Computed values

La6Cu3Ni [#38] was studied in DFT (PBEsol), where its density of states within about 0.2 eV of the Fermi energy equals 1.091 states/eV per atom.
Within DFT (PBEsol), NiCuIn4 [#123] is found to have a density of states within about 0.2 eV of the Fermi energy of 0.349 states/eV per atom.
Within r2SCAN-L, fcc rhodium metal is found to have a density of states within about 0.2 eV of the Fermi energy of 1.386 states/eV per atom and an average Fermi velocity of 5.845 10⁵ m/s.
Within DFT (r2SCAN), TiWS2Te2 [#156] is found to have a density of states within about 0.2 eV of the Fermi energy of 0.276 states/eV per atom.
Pd4Se [#114] was studied in AM05, where its density of states within about 0.2 eV of the Fermi energy equals 0.458 states/eV per atom.
Within DFT (LDA), Hf3Se [Cmcm] is found to have a density of states within about 0.2 eV of the Fermi energy of 0.622 states/eV per atom.
IrPt2Ni [#47] was studied in DFT (r2SCAN), where its density of states within about 0.2 eV of the Fermi energy equals 1.303 states/eV per atom, its average Fermi velocity equals 2.942 10⁵ m/s, its degree of spin polarisation around E_F equals -10.30 % and its largest on-site spin moment equals 0.818 μ_B.
fluorite-type AuIn2 (-1.6% uniaxial strain along [111]) was studied in hybrid DFT (HSE06), where its density of states within about 0.2 eV of the Fermi energy equals 0.305 states/eV per atom, its average Fermi velocity equals 13.72 10⁵ m/s, its E_strained − E_unstrained equals 1.138 meV/atom and its uniaxial stress σ (positive in tension) equals -1.131 GPa.
Hf2TaSe4Te2 [#156] (+1% uniaxial strain along [1-100]) was studied in r2SCAN+D3(BJ)-ATM, where its density of states within about 0.2 eV of the Fermi energy equals 0.352 states/eV per atom, its E_strained − E_unstrained equals 0.825 meV/atom and its uniaxial stress σ (positive in tension) equals 1.011 GPa.
Within DFT (r2SCAN), LaScS2 [#166] is found to have a density of states within about 0.2 eV of the Fermi energy of 0.501 states/eV per atom, an average Fermi velocity of 5.852 10⁵ m/s, a ħω_p (directional average) of 5.267 eV, a bare in-plane plasma frequency ω_p,ab of 5.101 eV, an intraband plasma frequency ω_p (E ∥ c) of 5.585 eV and a bulk resistivity × MFP, directional mean of 13.08 10⁻¹⁶ Ω m².
Within DFT (r2SCAN), W3Si4 [#139] (+3.38% shear strain between [110] and [001]) is found to have a density of states within about 0.2 eV of the Fermi energy of 0.171 states/eV per atom, an E_strained − E_unstrained of 11.18 meV/atom and a shear component of the stress tensor of 7.719 GPa.
Within DFT (r2SCAN), Ta5Zn [P-62m] is found to have a density of states within about 0.2 eV of the Fermi energy of 1.279 states/eV per atom, a ħω_p (directional average) of 4.034 eV, a bare in-plane plasma frequency ω_p,ab of 4.114 eV, an intraband plasma frequency ω_p (E ∥ c) of 3.870 eV, a bulk resistivity × MFP, directional mean of 8.843 10⁻¹⁶ Ω m² and a resistivity–mean free path product in the basal plane of 8.664 10⁻¹⁶ Ω m².
BaIr2B2 [#70] was studied in DFT (r2SCAN), where its density of states within about 0.2 eV of the Fermi energy equals 0.201 states/eV per atom.
ZrRu2Sb [#123] was studied in WC, where its density of states within about 0.2 eV of the Fermi energy equals 0.392 states/eV per atom and its average Fermi velocity equals 4.219 10⁵ m/s.
TiPtGe [#194] was studied in DFT (r2SCAN) (remark: doubtful), where its density of states within about 0.2 eV of the Fermi energy equals 0.660 states/eV per atom.
Within r2SCAN+D3(BJ), ZnAgCu [P3m1] is found to have a density of states within about 0.2 eV of the Fermi energy of 0.249 states/eV per atom, an average Fermi velocity of 11.71 10⁵ m/s, a ħω_p (directional average) of 8.860 eV, a bare in-plane plasma frequency ω_p,ab of 8.608 eV, an intraband plasma frequency ω_p (E ∥ c) of 9.342 eV and a bulk resistivity × MFP, directional mean of 8.254 10⁻¹⁶ Ω m².
Within r2SCAN+rVV10, MnCo2Sn [Fm-3m] is found to have a density of states within about 0.2 eV of the Fermi energy of 0.410 states/eV per atom, an average Fermi velocity of 5.030 10⁵ m/s, a degree of spin polarisation around E_F of 24.59 % and a largest on-site spin moment of 3.439 μ_B. Measurements on it find an ordered moment of 3.6 μB (L2_1, for Mn).
Within SG4, Sc5Co4Cu [#123] is found to have a density of states within about 0.2 eV of the Fermi energy of 0.524 states/eV per atom.
Within DFT (PBEsol), Zr3RhSi3Ge2 [#189] (on the lattice of Zr3RhGa3Ge2) is found to have a density of states within about 0.2 eV of the Fermi energy of 0.616 states/eV per atom.
Within r2SCAN-L, SrLaAu2P2 [#164] (-2.4% uniaxial strain along [11-20]) is found to have a density of states within about 0.2 eV of the Fermi energy of 0.358 states/eV per atom.
Nb2IrPt5 [I4/mmm] (-3% uniaxial strain along [100]) was studied in optB88-vdW, where its density of states within about 0.2 eV of the Fermi energy equals 0.950 states/eV per atom.
Within DFT (r2SCAN), PtZnSi [#129] is found to have a density of states within about 0.2 eV of the Fermi energy of 0.334 states/eV per atom, a ħω_p (directional average) of 7.322 eV, a bare in-plane plasma frequency ω_p,ab of 7.896 eV, an intraband plasma frequency ω_p (E ∥ c) of 6.010 eV, a bulk resistivity × MFP, directional mean of 9.577 10⁻¹⁶ Ω m² and a resistivity–mean free path product in the basal plane of 8.381 10⁻¹⁶ Ω m².
TiNiB [#63] was studied in DFT (r2SCAN), where its density of states within about 0.2 eV of the Fermi energy equals 0.563 states/eV per atom, its ħω_p (directional average) equals 4.335 eV and its bulk resistivity × MFP, directional mean equals 10.47 10⁻¹⁶ Ω m².
La3SnC [I4mm] was studied in DFT (r2SCAN) (remark: doubtful: it relaxed to a cell whose proportions differ from the given one's by over 8%), where its density of states within about 0.2 eV of the Fermi energy equals 0.664 states/eV per atom.